compound	case	method	remark	result
a-InGaZnO (In:Ga:Zn = 5:1:3)	O vacancy (charge +2)	DFT (r2SCAN)	not checked against measurements; a learned potential made the glass; without the cell's charged background, about 0.2 eV higher per unit of positive charge; with the core hole its sign may differ; some sites aren't minima in HSE06; some sites include a lasting rearrangement of the glass	average over 27 defect sites of the mean initial-state O 1s core-level binding-energy shift of O atoms within 4 Å of the defect, relative to the same atoms without the defect 0.14 eV; initial-state O 1s BE shift (avg. over O within 4 Å of the defect vs. same atoms without it, min. of 27 sites) -0.12 eV; highest of 27 per-site averages of the initial-state O 1s XPS binding energy shift for oxygen within 4 Å of the defect, with respect to the same atoms in its absence 0.36 eV
amorphous In-Ga-Zn oxide (In:Ga:Zn = 3:1:1)	O atom (bonded to 3 In and 1 Zn; 2.34 Å from the defect) at an O vacancy holding one H (charge +1; as H on metal; the missing O was bonded to 2 In, 1 Ga and 1 Zn; nearest metals Ga at 1.8 Å, Zn at 2.3 Å, In at 2.6 Å, In at 2.9 Å and In at 3.1 Å)	DFT (r2SCAN)	not checked against measurements; a learned potential made the glass; without the cell's charged background, about 0.2 eV higher per unit of positive charge; with the core hole its sign may differ	initial-state oxygen 1s core-electron binding energy minus its mean value in the film without defects 0.11 eV; O 1s BE shift (initial state only, same atom, defective minus pristine) 0.22 eV
a-InGaZnO (In:Ga:Zn = 2:1:2)	O atom (bonded to 1 In, 1 Ga and 1 Zn; 3.22 Å from the defect) at an O vacancy (charge +2; the missing O was bonded to 1 In and 3 Zn; nearest metals Zn at 1.9 Å, Zn at 2.4 Å, Zn at 2.4 Å, In at 2.6 Å and Zn at 3.1 Å)	DFT (r2SCAN)	not checked against measurements; a learned potential made the glass; without the cell's charged background, about 0.2 eV higher per unit of positive charge; with the core hole its sign may differ	initial-state oxygen 1s core-electron binding energy minus its mean value in the film without defects -0.09 eV; O 1s BE shift (initial state only, same atom, defective minus pristine) -0.04 eV
a-In-Zn-O (cation ratio In:Zn = 2:1)	O atom (bonded to 4 In; 3.45 Å from the defect) at interstitial H (charge -1; as a hydroxyl; nearest metals Zn at 2.5 Å, In at 2.6 Å, In at 2.6 Å, Zn at 2.7 Å and In at 2.9 Å)	DFT (r2SCAN)	not checked against measurements; a learned potential made the glass; it may ionize in a larger cell; metals trap two of the electrons, and in HSE06 such forms are almost never as stable as charge +1; includes a lasting rearrangement of the glass; without the cell's charged background, about 0.2 eV higher per unit of positive charge; with the core hole its sign may differ	initial-state oxygen 1s core-electron binding energy minus its mean value in the film without defects 0.19 eV; O 1s BE shift (initial state only, same atom, defective minus pristine) 0.46 eV
amorphous In-Ga-Zn oxide (In:Ga:Zn = 1:4:1)	O atom (bonded to 2 Ga and 1 Zn; 3.66 Å from the defect) at interstitial H (charge +1; as a hydroxyl; nearest metals Ga at 2.3 Å, Ga at 2.4 Å, Zn at 2.5 Å, Zn at 2.6 Å and Ga at 3.1 Å)	DFT (r2SCAN)	not checked against measurements; a learned potential made the glass; without the cell's charged background, about 0.2 eV higher per unit of positive charge; with the core hole its sign may differ	initial-state oxygen 1s core-electron binding energy minus its mean value in the film without defects -0.07 eV; O 1s BE shift (initial state only, same atom, defective minus pristine) 0.14 eV
a-In-Ga-O (cation ratio In:Ga = 1:5)	O atom (bonded to 3 Ga; 2.52 Å from the defect) at an O vacancy (charge +2; the missing O was bonded to 3 Ga; nearest metals Ga at 2.0 Å, Ga at 2.0 Å, Ga at 2.3 Å, Ga at 2.8 Å and Ga at 3.0 Å)	DFT (r2SCAN)	not checked against measurements; a learned potential made the glass; without the cell's charged background, about 0.2 eV higher per unit of positive charge; with the core hole its sign may differ	initial-state oxygen 1s core-electron binding energy minus its mean value in the film without defects 0.53 eV; O 1s BE shift (initial state only, same atom, defective minus pristine) 0.38 eV
a-In-Ga-O (cation ratio In:Ga = 2:1)	O atom (neighbours In at 2.06 Å (which has 6 O), In at 2.09 Å (5 O), In at 2.12 Å (6 O), In at 2.36 Å (6 O)), defect-free, quenched sample 4	DFT (r2SCAN)	not checked against measurements; a learned potential made the glass	initial-state oxygen 1s core-electron binding energy minus its mean value in the film without defects -0.09 eV
low-density a-InGaZnO4 (ρ = 5.53 g/cm³)	O atom (bonded to 2 Ga and 2 Zn; 3.04 Å from the defect) at interstitial H (charge +1; as a hydroxyl; nearest metals Zn at 2.4 Å, Ga at 2.7 Å, Zn at 2.8 Å, Ga at 2.8 Å and Zn at 2.9 Å)	DFT (r2SCAN)	not checked against measurements; a learned potential made the glass; without the cell's charged background, about 0.2 eV higher per unit of positive charge; with the core hole its sign may differ	initial-state oxygen 1s core-electron binding energy minus its mean value in the film without defects 0.40 eV; O 1s BE shift (initial state only, same atom, defective minus pristine) -0.05 eV
amorphous In-Ga-Zn oxide (In:Ga:Zn = 4:1:1)	O atom (bonded to 1 In, 1 Ga and 1 Zn; 2.65 Å from the defect) at an O vacancy holding one H (charge +1; as H on metal; the missing O was bonded to 2 In, 1 Ga and 1 Zn; nearest metals Ga at 1.6 Å, Zn at 2.1 Å, In at 2.4 Å, In at 2.5 Å and Ga at 3.2 Å)	DFT (r2SCAN)	not checked against measurements; a learned potential made the glass; without the cell's charged background, about 0.2 eV higher per unit of positive charge; with the core hole its sign may differ	initial-state oxygen 1s core-electron binding energy minus its mean value in the film without defects 0.21 eV; O 1s BE shift (initial state only, same atom, defective minus pristine) 0.36 eV
a-InGaZnO (In:Ga:Zn = 1:3:2)	O atom (bonded to 1 In and 3 Ga; 1.83 Å from the defect) at an O vacancy (charge +2; the missing O was bonded to 1 In and 2 Ga; nearest metals In at 2.2 Å, Ga at 2.4 Å, Ga at 2.8 Å, Ga at 2.9 Å and Zn at 3.0 Å)	DFT (r2SCAN)	not checked against measurements; a learned potential made the glass; without the cell's charged background, about 0.2 eV higher per unit of positive charge; with the core hole its sign may differ	initial-state oxygen 1s core-electron binding energy minus its mean value in the film without defects 0.28 eV; O 1s BE shift (initial state only, same atom, defective minus pristine) 0.24 eV
a-Ga-Zn-O (cation ratio Ga:Zn = 5:1)	O atom (bonded to 3 Ga; 2.05 Å from the defect) at interstitial H (charge +1; as a hydroxyl; nearest metals Ga at 2.3 Å, Ga at 2.4 Å, Ga at 2.7 Å, Ga at 2.9 Å and Ga at 3.1 Å)	DFT (r2SCAN)	not checked against measurements; a learned potential made the glass; without the cell's charged background, about 0.2 eV higher per unit of positive charge; with the core hole its sign may differ	initial-state oxygen 1s core-electron binding energy minus its mean value in the film without defects 0.25 eV; O 1s BE shift (initial state only, same atom, defective minus pristine) 0.18 eV
amorphous Ga-Zn oxide (Ga:Zn = 2:1)	O atom (bonded to 1 Ga and 3 Zn; 3.98 Å from the defect) at interstitial H (charge +1; as a hydroxyl; nearest metals Zn at 2.4 Å, Ga at 2.4 Å, Ga at 2.6 Å, Zn at 2.6 Å and Ga at 2.8 Å)	DFT (r2SCAN)	not checked against measurements; a learned potential made the glass; includes a lasting rearrangement of the glass; without the cell's charged background, about 0.2 eV higher per unit of positive charge; with the core hole its sign may differ	initial-state oxygen 1s core-electron binding energy minus its mean value in the film without defects 0.03 eV; O 1s BE shift (initial state only, same atom, defective minus pristine) -0.04 eV
a-In-Zn-O (cation ratio In:Zn = 1:5)	O atom (neighbours Zn at 2.00 Å (which has 5 O), Zn at 2.01 Å (4 O), Zn at 2.11 Å (5 O), Zn at 2.12 Å (4 O), In at 2.24 Å (6 O); 3.9 Å from the defect) at interstitial H (charge -1; as H on metal; nearest metals Zn at 1.6 Å, Zn at 1.7 Å, Zn at 2.9 Å, Zn at 3.2 Å and Zn at 3.2 Å)	DFT (r2SCAN)	not checked against measurements; a learned potential made the glass; usually not the lowest form at this charge; includes a lasting rearrangement of the glass; without the cell's charged background, about 0.2 eV higher per unit of positive charge; with the core hole its sign may differ	initial-state oxygen 1s core-electron binding energy minus its mean value in the film without defects -0.16 eV; O 1s BE shift (initial state only, same atom, defective minus pristine) 0.52 eV
a-In-Zn-O (cation ratio In:Zn = 5:1)	O atom (bonded to 3 In and 1 Zn; to 2 In and 2 Zn without the defect; 3.41 Å from the defect) at interstitial H (charge -1; as a hydroxyl; nearest metals Zn at 2.3 Å, Zn at 2.6 Å, In at 2.7 Å, In at 2.7 Å and In at 3.0 Å)	DFT (r2SCAN)	not checked against measurements; a learned potential made the glass; it may ionize in a larger cell; metals trap two of the electrons, and in HSE06 such forms are almost never as stable as charge +1; includes a lasting rearrangement of the glass; without the cell's charged background, about 0.2 eV higher per unit of positive charge; with the core hole its sign may differ	initial-state oxygen 1s core-electron binding energy minus its mean value in the film without defects -0.41 eV; O 1s BE shift (initial state only, same atom, defective minus pristine) -0.11 eV
a-In-Zn-O (cation ratio In:Zn = 1:1)	O atom (bonded to 2 In and 2 Zn; 2.58 Å from the defect) at an O vacancy (charge +2; the missing O was bonded to 3 In and 1 Zn; nearest metals In at 2.0 Å, Zn at 2.2 Å, In at 2.4 Å, In at 2.5 Å and In at 3.5 Å)	DFT (r2SCAN)	not checked against measurements; a learned potential made the glass; without the cell's charged background, about 0.2 eV higher per unit of positive charge; with the core hole its sign may differ	initial-state oxygen 1s core-electron binding energy minus its mean value in the film without defects 0.58 eV; O 1s BE shift (initial state only, same atom, defective minus pristine) 0.15 eV
a-InGaZnO (In:Ga:Zn = 5:1:6)	O atom (bonded to 3 In and 1 Zn; 2.69 Å from the defect) at interstitial H (charge -1; as H on metal; nearest metals Zn at 1.7 Å, Zn at 1.9 Å, In at 2.3 Å, Zn at 2.5 Å and Zn at 3.1 Å)	DFT (r2SCAN)	not checked against measurements; a learned potential made the glass; usually not the lowest form at this charge; includes a lasting rearrangement of the glass; without the cell's charged background, about 0.2 eV higher per unit of positive charge; with the core hole its sign may differ	initial-state oxygen 1s core-electron binding energy minus its mean value in the film without defects -0.02 eV; O 1s BE shift (initial state only, same atom, defective minus pristine) -0.33 eV